Calculated properties

According to GGA-PBEsol, a Ga-for-Mg substitution (Ga_Mg) in Mg2In3MnS8 in R-3m, rhombohedral (1 in 4) has a mean density of states in a window of roughly ±0.4 eV centred on EF of 0.145 states/eV per atom, a DOS spin polarization near EF of 77.38 %, a total magnetic moment per cell of 8.999 μB and a maximum spin magnetic moment on a single atom of 4.125 μB.
According to GGA-PBEsol, a Cd-for-Ca substitution (Cd_Ca) in CaMg2Au2 in I4/mmm, tetragonal (1 in 5) has a substitutional energy of 1.7 eV.